Simulation summary

r²SCAN+rVV10 run on SrHfO3 with the perovskite structure, stress-free, space group Pnma, pseudocubic axes a ≤ b ≤ c (remark: not checked against measurements; from finite fields, so perhaps 2-3% low) finished: ion-clamped dielectric constant in the a direction = 4.04, ε^∞_bb = 4.07, high-frequency relative permittivity parallel to the c axis = 4.07
optB88-vdW//rev-vdW-DF2 run on CO2(ads) on Si-terminated MoSi2(112), tetragonal phase (remark: the same calculation in rev-vdW-DF2 missed its lab check on binding energies) finished: free energy of adsorption with harmonic vibrational contributions at 200 °C and 10 Pa = 0.37 eV, free energy of adsorption with harmonic vibrational contributions at 300 °C and 10 Pa = 0.62 eV, free energy of adsorption with harmonic vibrational contributions at 400 °C and 10 Pa = 0.87 eV
ωB97M-V//ωB97X-D3(BJ) run on the gas-phase dissociation RhH(chd)⁺ (rearranged) → RhH⁺ + chd, chd: 1,3-cyclohexadiene (remark: not checked against measurements; far from the other functionals) finished: energy change on dissociation at 0 K = 3.82 eV
r²SCAN+rVV10 run on bare (0001) face of ruthenium, 1-hexene adsorbed, 1.01 nm² cell finished: non-dissociative adsorption energy (negative if bound) = -2.16 eV
DFT-HSE06 run on oxygen vacancy near the a-ZrO2/a-Al2O3 interface, 3.1 Å into the amorphous ZrO2 from interface 2, at a site bonded to 2 Zr, Fermi level at the VBM of amorphous ZrO2, against O2 molecules (remark: one site in one model; a lower structure may be missing; not checked against measurements) finished: E_form(q = +2) = -1.84 eV
DFT-PBEsol run on Al impurity at the Sigma 11 (113) symmetric tilt boundary about [1-10] in fcc Cu, one solute atom per 0.85 nm² (remark: only its sign in r2SCAN was checked against measurements) finished: effect of solute on work of separation, per solute atom, Rice-Wang (positive = cohesion-enhancing, negative = embrittling), without solute rearrangement to other surface sites = 0.01 eV
HISS run on Si vacancy close to the Si(001)/SiO2 interface in model no. 3, 4.8 Å into the Si from interface 2, at a site bonded to 4 Si (remark: one site in one model; a nearby site is lower; a lower state of another sort isn't counted; the defect moves or rebonds away from this site; the carrier is trapped on other atoms nearby; not converged with the cell's size; the same calculation in HSE06 missed its lab check) finished: effective correlation energy U_eff at charge state -1 = 0.92 eV
DFT-HSE06 run on CuAu-I GaAlAs2, carbon dopant on a gallium site, an ordered alloy (remark: this method missed its lab check) finished: transition level ε(+/0) measured from the VBM = 1.27 eV, transition level ε(+/0) measured down from the CBM = 0.57 eV, transition level ε(0/-) measured from the VBM = 1.54 eV, transition level ε(0/-) measured down from the CBM = 0.30 eV